At the r²SCAN+U level, Rb2TiO3 (space group Cmcm, no. 63) (non-spin-polarized) shows a volume of 21.0 A^3/atom. At the r2SCAN level, HfAuIn (space group F-43m, no. 216) shows a q_Bader(Au) of -1.93 e. At the r2SCAN level, PdHg2Pb2 (space group P4/mnc, no. 128) shows a magnetic moment of 0.00 Bohr magnetons per atom. According to r2SCAN, W3Tc (space group Fm-3m, no. 225) has a computed band-gap energy of 0.00 eV. According to r2SCAN, MgPdSi (space group Pnma, no. 62) has a density ρ of 5.47 g/cc, a formation energy with respect to competing phases of 16 meV/atom, a cohesive energy (E_coh) of 4.04 eV atom⁻¹ and a Fermi-level density of states of 0.34 per eV per atom. According to r²SCAN+rVV10, PO2Br (space group Pc, no. 7) has a density ρ of 3.18 g/cc, a formation energy with respect to competing phases of 53 meV/atom and a cohesive energy (E_coh) of 4.25 eV atom⁻¹. According to r²SCAN+U+rVV10, Mn2GeO5 (space group P-1, no. 2) (remark: the magnetic order is undecided) has a highest magnetic moment on any atom of 3.43 μB, a magnetization of 1.16 T and a FM stabilisation energy against the most favourable competing order of 0.1 meV per magnetic atom. According to PBEsol+U+V, Co2FeO3F (space group Ima2) (element: Co) has a mean U_LR of 7.43 eV, an average intersite interaction V with the ligands from linear-response theory of 0.91 eV and a PBEsol+U+V d-orbital weight at the VBM of 20 %. According to r2SCAN, Pd2O3 (space group R-3c) (remark: the magnetic order is undecided) has a magnetic moment of 0.07 Bohr magnetons per atom. At the HSE06 level, Sr5P4 (space group Cmce) shows a computed band-gap energy of 1.53 eV. According to PBEsol, Sr2Rh3 (space group Cmce, no. 64) has a density ρ of 7.36 g/cc and a Fermi-level density of states of 0.83 per eV per atom. At the r2SCAN level, Al4CO4 (space group Cc, no. 9) shows a density ρ of 2.87 g/cc, a formation energy with respect to competing phases of 20 meV/atom and a cohesive energy (E_coh) of 6.19 eV atom⁻¹. According to the Bethe-Salpeter equation (on r²SCAN's bands, from HSE06's gap), RaBa2Cl6 (space group Immm, no. 71) (gap: HSE06) has an excitation energy of the lowest bright exciton (using the HSE06 band gap) of 6.00 eV. At the r²SCAN+rVV10 level, Cs3PuO4(OH)2·3H2O (space group C2/c) (remark: the magnetic order is undecided) shows a highest magnetic moment on any atom of 0.94 μB and a magnetization of 0.04 T. According to r2SCAN, TlCuF3 (space group I4/mcm, no. 140) has a highest magnetic moment on any atom of 0.72 μB, a magnetization of 0.00 T and a FM stabilisation energy against the most favourable competing order of -60 meV per magnetic atom. According to r²SCAN+U, SrFe2O4 (space group R-3m, no. 166) has a computed minimum vertical gap between the valence and conduction bands of 1.35 eV.